First-principles data

We ran r2SCAN+U on Pb2Cu(AsO4)2 (C2/m, No. 12) and found that its net moment is 0.00 μB per atom.
When K2PtF8 (C2/m, No. 12) is calculated with DFT (r2SCAN), the net moment is 0.00 μB per atom.
When CsSrMn2I8 (P-3, No. 147) is calculated with r2SCAN+U+rVV10, the net moment is 0.75 μB per atom.
When Rb3K3NiBr8 (R-3m) is calculated with r2SCAN+U+rVV10, the net moment is 0.13 μB per atom.
When NiIr (R-3m, No. 166) is calculated with DFT (r2SCAN), the net moment is 0.00 μB per atom.
When Cu5Mn2O2(PO4)4 (C2, No. 5) is calculated with r2SCAN+U, the net moment is 0.00 μB per atom.
We ran r2SCAN+U+rVV10 on CsRb2Mn3Cl9 (R-3m) and found that its net moment is 0.00 μB per atom.
We ran r2SCAN+U+rVV10 on CsAg2MoBr8 (P-1, No. 2) and found that its net moment is 0.25 μB per atom.
When Mn3P2 (C2/m, No. 12) is calculated with DFT (r2SCAN), the net moment is 0.00 μB per atom.
When Fr2Cu2F7 (C2/m, No. 12) is calculated with DFT (r2SCAN), the net moment is 0.09 μB per atom.
We ran r2SCAN+rVV10 on SrCa2InN (P4/mmm) and found that its net moment is 0.00 μB per atom.
When TlNpCl5 (C2/c, No. 15) is calculated with r2SCAN+rVV10, the net moment is 0.00 μB per atom.
When CaLaGa (Cmcm) is calculated with DFT (r2SCAN), the net moment is 0.04 μB per atom.
We ran DFT (r2SCAN) on PaNp2O6 (Immm, No. 71) and found that its net moment is 0.00 μB per atom.
When RbMgZnF6 (Imma, No. 74) is calculated with DFT (r2SCAN), the net moment is 0.11 μB per atom.
We ran DFT (r2SCAN) on RbLiFeSe2 (I-4m2, No. 119) and found that its net moment is 0.00 μB per atom.
We ran r2SCAN+U on Ba2CrNbO6 (P6_3/mmc, No. 194) and found that its net moment is 0.00 μB per atom.
When YCo2Ga (Pmma, No. 51) is calculated with DFT (r2SCAN), the net moment is 0.00 μB per atom.
When WFeP (P21/m) is calculated with DFT (r2SCAN), the net moment is 0.02 μB per atom.
We ran DFT (r2SCAN) on Ca3EuN2I2 (Pm, No. 6) and found that its net moment is 0.88 μB per atom.
We ran DFT (r2SCAN) on CsMgZnF6 (Imma, No. 74) and found that its net moment is 0.11 μB per atom.
When In2PuCl6 (P21/c) is calculated with r2SCAN+U, the net moment is 0.44 μB per atom.
We ran DFT (r2SCAN) on Ti2NbMo (C2/m, No. 12) and found that its net moment is 0.00 μB per atom.
When Ca2NiCoO6 (I4/m, No. 87) is calculated with r2SCAN+U, the net moment is 0.30 μB per atom.